| compound | system | theory | remark | electric potential of the vacuum above relative to the vacuum below [V] |
|---|---|---|---|---|
| polar α-In<sub>2</sub>Se<sub>3</sub>-type monolayer In<sub>2</sub>Te<sub>3</sub> covered with a monolayer of SnSe<sub>2</sub> | 2×2/√3×√3 stacking, 30° rotation, mismatch taken up by the polar layer, its sixfold-coordinated side facing SnSe<sub>2</sub> and its dipole pointing away | rev-vdW-DF2 | not checked against measurements | -0.938 |
| monolayer SnSe2 on a polar monolayer of α-In2Se3-type Ga2Se3 | 1×1 on 1×1 cells, the polar layer strained to fit, the polar layer's dipole towards SnSe2, which lies on its fourfold side | optB86b-vdW | not checked against measurements; rough, as the gap is nearly or fully closed | 0.796 |
| AgBiP<sub>2</sub>S<sub>6</sub> monolayer isostructural with monolayer CuInP<sub>2</sub>S<sub>6</sub> | relaxed from a polar start, dipole pointing up | HSE06 on r2SCAN+rVV10 geometries | not checked against measurements; it has no polar well | 0.023 |
| polar α-In<sub>2</sub>Se<sub>3</sub>-type monolayer Al<sub>2</sub>Se<sub>3</sub> covered with a monolayer of SnS<sub>2</sub> | commensurate 1×1/1×1 heterobilayer, strain applied to the polar layer, whose dipole points at SnS<sub>2</sub> on its 4-fold coordinated face | optB86b-vdW | not checked against measurements; rough, as the gap is nearly or fully closed | 0.948 |
| polar α-In<sub>2</sub>Se<sub>3</sub>-type monolayer In<sub>2</sub>S<sub>3</sub> covered with a monolayer of ZrSe<sub>2</sub> | commensurate 1×1/1×1 heterobilayer, strain applied to the polar layer, whose dipole points at ZrSe<sub>2</sub> on its 4-fold coordinated face | optB86b-vdW | not checked against measurements | 1.462 |
| single H-MoTe<sub>2</sub> sheet lying on a polar single sheet of CuGaP<sub>2</sub>Se<sub>6</sub> | √3×√3 on 1×1 cells, rotated by 30°, the polar layer strained to fit, the polar layer's dipole towards H-MoTe2, which lies on its side with the Cu | rev-vdW-DF2 | not checked against measurements; the polarity is only the starting one, as the polar layer doesn't keep both | -0.042 |
| 1L-SnSe<sub>2</sub> on polar 1L-CuBiP<sub>2</sub>Se<sub>6</sub> | cells: √3×√3 on 1×1, rotation: 30°, strained to fit: polar layer, its dipole: away from SnSe<sub>2</sub>, its contact side: without Cu | optB86b-vdW | not checked against measurements | -0.468 |
| polar α-In<sub>2</sub>Se<sub>3</sub>-type monolayer Ga<sub>2</sub>Se<sub>3</sub> covered with a monolayer of HfSe<sub>2</sub> | 1×1 HfSe<sub>2</sub> on the octahedral side of a 1×1 polar layer, the latter strained to match with its dipole pointing away from the interface | HSE06-D3(BJ) on r2SCAN+rVV10 geometries | not checked against measurements | -1.328 |
| polar α-In<sub>2</sub>Se<sub>3</sub>-type monolayer In<sub>2</sub>Te<sub>3</sub> covered with a monolayer of PtSe<sub>2</sub> | 2×2/√3×√3 stacking, 30° rotation, mismatch taken up by the polar layer, its sixfold-coordinated side facing PtSe<sub>2</sub> and its dipole pointing away | HSE06-D3(BJ) on r2SCAN+rVV10 geometries | not checked against measurements | -1.099 |